Computed values

At the HSE06 hybrid DFT level, orthorhombic Ti8ZnCd (space group Cmmm, No. 65) shows an enthalpy of formation of -0.01 eV per atom.
At the r²SCAN+D4 level, monoclinic KAgO2 (space group C2/c, No. 15) (+1.5% biaxial strain parallel to (001), zero out-of-plane strain) shows a frequency of the lowest Γ-point optical mode (negative values denote imaginary frequencies) of 96.71 cm-1, a mean high-frequency relative permittivity of 3.739 and a mean long-wavelength refractive index of 1.934.
At the HISS+SOC level, InGa3AsSb3 (space group Cm) (at 3 GPa) shows a theoretical E_gap of 0.00 eV.
According to DFT (PBEsol), tetragonal NaGaPbO4 (space group I-4, No. 82) has a CBM effective mass of 0.41 mₑ.
According to r2SCAN meta-GGA, YScGa2N4 (space group C2/m) (on the lattice of YScIn2N4) has a ⟨dNN⟩ of 2.158 angstrom and a mean bond length between the Ga site and its 6 nearest neighbours of 2.316 angstrom.
At the WC level, orthorhombic CdHgSTe (space group Pmm2, No. 25) shows a frequency of the lowest Γ-point optical mode (negative values denote imaginary frequencies) of 14.53 cm-1.
According to DFT-LDA, tetragonal CuSbSiTe4 (space group I-4, No. 82) has a frequency of the lowest Γ-point optical mode (negative values denote imaginary frequencies) of 41.78 cm-1.
According to DFT-LDA, delafossite CuGaO2 (space group R-3m) (+1.6% uniaxial strain along [0001], other dimensions held) has a low-frequency dielectric constant of 10.6.
At the PET-OMat-S+D3(BJ) (machine-learned potential) level, HfS3 (space group P21/m) (+3% uniaxial strain along [100], other dimensions held) shows an energy relative to the unstrained structure of 6.104 meV per atom and a uniaxial stress (tension positive) of 3.116 GPa.
According to HSE06 hybrid DFT, orthorhombic MgOsO4 (space group Pnc2, No. 30) has a volume per atom of 10.7 Å^3/atom.
According to MACE-MPA-0 (machine-learned potential), MoFe4 (space group I4/m) has an enthalpy of formation of 0.07 eV per atom.
According to HSE06 hybrid DFT, SrCoF6 (space group R-3m) (+0.75% uniaxial strain along [1-100]) (remark: doubtful: a missing or small moment may come from starting with too little spin, or none) has a magnetic moment of 0.12 μB/atom.
According to r²SCAN+D3(BJ), MgTlBi (space group F-43m) has a volume per atom of 29.4 Å^3/atom.
At the r2SCAN meta-GGA level, orthorhombic hafnium digermanide (space group Fddd, No. 70) shows an electronic DOS in a window of about ±0.2 eV centered on the Fermi energy of 0.306 states/eV per atom.
According to HISS, tetragonal Ba2TaSnO6 (space group P4/mmm, No. 123) (uniaxial [110] strain of +0.75%) has a theoretical E_gap of 0.00 eV.
According to SCAN, monoclinic MoGaO3 (space group P21/m, No. 11) (remark: not the ground state; doubtful: it includes the strain energy of another functional's geometry) has an enthalpy of formation of -1.79 eV per atom.